DFT results

bond scission of adsorbed SiH₃CH₃ that gives SiH₂CH₃* and H* on tungsten (110)
functional: optB88-vdW//rev-vdW-DF2
remark: not checked against measurements
ΔE_rxn (species adsorbed separately): -0.34 eV

the reaction Ir(MeCp)(chd)* → Ir(chd)* + (MeCp)* on Ir(211), chd: 1,3-cyclohexadiene
functional: rev-vdW-DF2
remark: this method puts whole depositions too far uphill
ΔE_rxn (species adsorbed separately): -1.39 eV

fluorinated silicate glass (SiOF) containing 7 at.% F (Si₃₆F₈O₆₈ cell), reaction Si-F + HF → Si-F + HF of one molecule with one Si-F bond, at one 1.58 Å bond picked for a low transition state, with the attacked Si bonded to F at 1.58, O at 1.60, O at 1.61 and O at 1.61 Å, and the leaving F to Si at 1.58 Å, the 1st of 2 such
functional: rev-vdW-DF2 on r2SCAN+rVV10 geometries
remark: the same calculation in r2SCAN+rVV10 missed its lab check on reaction energies; the glass is a bond-switching model; an exchange, so it measures only a rearrangement of the glass
ΔE_rxn (vs. free molecule + empty glass, by-product removed to the gas phase, negative = favourable): 0.00 eV

model native oxide of W: a-WO₃, 4.1 OH nm⁻², reaction O-H* + HfCl4 → O-HfCl3* + HCl at a full inhibitor layer of acetic acid (bound by AcOH + OH* → C2H3O2* + H2O; 3.4 per nm²), 1.46 nm² supercell
functional: ωB97M-V//r2SCAN+rVV10
remark: not checked against measurements; one patch of a glass that a learned potential made
ΔE, separated reactants → adsorbed products: -0.94 eV
overall reaction energy, separated reactants to separated products: -0.63 eV

reaction Ni(Me-amd)2* → Ni(CH3NC(CH3)NCH2)(Me-amd)* + H* on Ni-terminated δ-Ni2Si(100) (axes b < a < c), Me-amd: N,N'-dimethylacetamidinate
functional: optB88-vdW//rev-vdW-DF2
remark: this method puts whole depositions too far uphill
ΔE_rxn (species adsorbed separately): 0.25 eV

reaction BC* → B* + C* on Ru/Si-terminated CsCl-type RuSi(110)
functional: optB88-vdW//rev-vdW-DF2
remark: not checked against measurements; the surface itself rearranges
ΔE_rxn (species adsorbed separately): 0.74 eV

Si(100)-p(2×2) with tilted dimers and no adsorbates, reaction HfCl4 → HfCl3* + Cl* (dissociative adsorption), 1.18 nm² surface cell
functional: RPBE//r2SCAN+rVV10
remark: not checked against measurements
E_rxn (product vs. separated reactants): -0.63 eV
best-site reaction energy, separated reactants to product (best of the sites found): -0.49 eV

dissociation of surface-bound cyclo[CCHCHCHCH] into cyclo[CCCHCHCH]* and H* on CoSi₂(111) terminated by Si
functional: RPBE//rev-vdW-DF2
remark: not checked against measurements
ΔE_rxn (species adsorbed separately): 0.18 eV